Computed values

monoclinic Zn₅Ag₅Mg₂ (C2/m) was studied in r2SCAN, where its Zn–Zn nearest-neighbor distance equals 2.66 Å, its shortest Ag–Zn distance equals 2.70 Å and its shortest Mg–Ag distance equals 2.79 Å.

monoclinic strontium carbide (C2/m) was studied in r2SCAN, where its C–C nearest-neighbor distance equals 1.25 Å and its shortest Sr–C distance equals 2.76 Å.

Within r2SCAN, tetragonal SnAl₂Pd₅Ca₂ (P4/mbm) is found to have a shortest Pd–Al distance of 2.47 Å, a shortest Pd–Sn distance of 2.85 Å and a shortest Ca–Al distance of 2.91 Å.

Within r2SCAN+rVV10, tetragonal As₂Cl₄F₆ (P4/n) is found to have a shortest As–F distance of 1.72 Å and a shortest As–Cl distance of 2.07 Å.

Within r2SCAN+rVV10, tetragonal Bi₂Sc₂Cs₂S (I4/mmm) is found to have a shortest Sc–S distance of 2.49 Å, a shortest Sc–Bi distance of 3.17 Å and a shortest Cs–S distance of 3.53 Å.

Within r2SCAN+rVV10, monoclinic LaSr₂BaSe₄ (P2/m) is found to have a shortest Sr–Se distance of 3.07 Å, a shortest La–Se distance of 3.08 Å and a shortest Ba–Se distance of 3.20 Å.

rhombohedral DyLa₃O₆ (R-3) was studied in r2SCAN, where its shortest Dy–O distance equals 2.27 Å and its shortest La–O distance equals 2.37 Å.

Ba2BiPuO6 (C2/m) was studied in r2SCAN+U, where its shortest Pu–O distance equals 2.15 Å, its shortest Bi–O distance equals 2.33 Å and its shortest Ba–O distance equals 2.68 Å.

Within r2SCAN, rhombohedral MnZnN (R3m) is found to have a shortest Mn–N distance of 1.89 Å and a shortest Zn–N distance of 1.95 Å.

BaPbNiF6 (P3) was studied in r2SCAN+U, where its shortest Ni–F distance equals 2.00 Å, its shortest Pb–F distance equals 2.45 Å and its shortest Ba–F distance equals 2.69 Å.

monoclinic Ga₂TeSeS (Cc) was studied in r2SCAN+rVV10, where its shortest Ga–Se distance equals 2.34 Å, its shortest Ga–S distance equals 2.35 Å and its shortest Ga–Te distance equals 2.60 Å.

Within r2SCAN, orthorhombic CrNbSc₂C₃ (Cmcm) is found to have a shortest Cr–C distance of 1.85 Å, a shortest Nb–C distance of 2.10 Å and a shortest Sc–C distance of 2.27 Å.

rhombohedral AlGaK₂F₆ (R-3) was studied in r2SCAN, where its shortest Al–F distance equals 1.82 Å, its shortest Ga–F distance equals 2.50 Å and its shortest K–F distance equals 2.68 Å.

monoclinic SnCeLi₂S₄ (P2/m) was studied in r2SCAN, where its shortest Li–S distance equals 2.72 Å, its shortest Sn–S distance equals 2.76 Å and its shortest Ce–S distance equals 2.80 Å.

Within r2SCAN, rhombohedral VCr₃AlS₈ (R3m) is found to have a shortest Al–S distance of 2.26 Å, a shortest V–S distance of 2.26 Å and a shortest Cr–S distance of 2.34 Å.

Within r2SCAN+rVV10, orthorhombic SnGeSe₂ (Pmc2₁) is found to have a shortest Ge–Se distance of 2.53 Å and a shortest Sn–Se distance of 2.75 Å.